We ran r²SCAN on the indium aluminum antimonide In$_2$AlSb$_3$ (I$\bar{4}$m2) and found that its density is 5.19 g/cm³, its energy above competing phases is 10 meV/atom and its cohesive energy is 2.92 eV/atom.

When CdZr(AsO$_4$)$_2$ (I$\bar{4}$m2) is calculated with r2SCAN+rVV10, the density is 5.49 g/cm³, the energy above competing phases is 22 meV/atom and the cohesive energy is 5.05 eV/atom.

We ran r²SCAN on the calcium zirconium oxide Ca$_3$Zr$_2$O$_7$ (Cmcm) and found that its density is 4.20 g/cm³, its energy above competing phases is 61 meV/atom and its cohesive energy is 6.60 eV/atom.

We ran r2SCAN+rVV10 on the samarium tantalum boride SmTaB$_4$ (Pbam) and found that its density is 9.25 g/cm³, its energy above competing phases is 82 meV/atom and its states at Fermi level is 0.14 per eV per atom.

When monoclinic copper germanium sulfide is calculated with r²SCAN, the density is 4.48 g/cm³, the energy above competing phases is 9 meV/atom and the cohesive energy is 3.83 eV/atom. As measured, Cu2GeS3 (Cc) has a density of 4.36 g/cm³.

We ran r²SCAN on the lutetium rhodium carbide LuRh$_3$C (Pm$\bar{3}$m) and found that its density is 11.78 g/cm³, its energy above competing phases is 27 meV/atom, its cohesive energy is 6.24 eV/atom and its states at Fermi level is 0.08 per eV per atom.

We ran r²SCAN on Y2Cu3 (Cmcm) and found that its density is 6.24 g/cm³, its energy above competing phases is 16 meV/atom, its cohesive energy is 4.22 eV/atom and its states at Fermi level is 0.60 per eV per atom.

We ran r²SCAN on MnNi4Zn3 (R-3m) and found that its density is 8.58 g/cm³, its energy above competing phases is 16 meV/atom, its cohesive energy is 3.53 eV/atom and its states at Fermi level is 0.29 per eV per atom.